Computed values

| formula | system | functional | remark | result |
|---|---|---|---|---|
| amorphous Si44O66 (SiOₓ, x = 1.5) | reaction Si-Si + NH3 → Si-NH2 + H-Si of one molecule with one Si-Si bond, at one 2.34 Å bond picked as typical, with the attacked Si bonded to 2 O and 2 Si, and the leaving Si to 4 Si at angles of 96°, 97° and 104° to the bond | r2SCAN on r2SCAN+rVV10 geometries | not checked against measurements; the glass is a bond-switching model; other bonds change too | encounter complex energy relative to the infinitely separated molecule and glass -0.42 eV |
| Ni(EtCp)2 adsorbed on Ni(111) | - | rev-vdW-DF2 | - | ΔE_ZPE upon adsorption -0.05 eV; Bader net charge Q_ads 0.04 e; ΔΦ (after minus before adsorption) at one adsorbate per 1.32 nm² -1.38 eV; harmonic ν_max of the adsorbate 3154 1/cm |
| amorphous In-Ga-Zn oxide (In:Ga:Zn = 2:1:2) | O atom (bonded to 1 In, 1 Ga and 2 Zn; 1.99 Å from the defect) at an O vacancy (charge +2; the missing O was bonded to 2 In, 1 Ga and 1 Zn; nearest metals Zn at 2.0 Å, Ga at 2.4 Å, In at 2.4 Å, In at 2.4 Å and Zn at 3.2 Å) | r2SCAN meta-GGA | not checked against measurements; a learned potential made the glass; includes a lasting rearrangement of the glass; without the cell's charged background, about 0.2 eV higher per unit of positive charge; with the core hole its sign may differ | initial-state O 1s binding energy relative to the average for oxygen in the defect-free film 0.85 eV; O 1s binding energy shift in the initial-state approximation, relative to the same atom without the defect 0.60 eV |
| the gas-phase reaction SbCl2(NEt2) → SbCl2 + NEt2 | - | ωB97M(2)//PBE0-D3(BJ) | not checked against measurements | reaction enthalpy for bond cleavage at 298 K 242.5 kJ/mol |
| slab model of the tetragonal Hf0.5Zr0.5O2 (101) surface (P42/nmc, free-standing, 5 cation layers) | indexed on a 3.6 × 3.6 × 5.2 Å cell, Hf and Zr in alternate planes, with 1 HCl taken up on each face per 45 Å² cell | LDA on r2SCAN+rVV10 geometries | not checked against measurements; sensitive to the arrangement of H | absolute vacuum-level difference between the two surfaces 0.02 eV |
| originally adsorbate-free amorphous HfO2 following an uptake of 2.5 HCl per nm² | 1.20 nm² cell | r2SCAN+rVV10 | a rebuilt layer, which a real surface needn't reach; one patch of a glass that a learned potential made | number of back bonds broken in the simulation cell 1 |
| gas-phase reaction MnCp(CO)2(NCMe) → MnCp(CO)(NCMe) + CO | NCMe: acetonitrile | a collision-limit estimate on r2SCAN-D4//PBE0-D3(BJ) | not checked against measurements | upper limit of log10 k∞ (k∞ in s⁻¹) at 200 °C -2.6; upper limit of log10 k∞ (k∞ in s⁻¹) at 300 °C 1.3; upper limit of log10 k∞ (k∞ in s⁻¹) at 400 °C 4.0 |
| (112) facet of tetragonal MoSi2, Si-terminated, with adsorbed SiH | 1.24 nm² cell | rev-vdW-DF2 | not checked against measurements; the surface itself rearranges; at best metastable in rev-vdW-DF2 | mean formation energy per adsorbate at 12.1 per nm², against SiH4(g) and H2(g) -0.15 eV; mean formation energy per adsorbate at 12.9 per nm², against SiH4(g) and H2(g) -0.12 eV |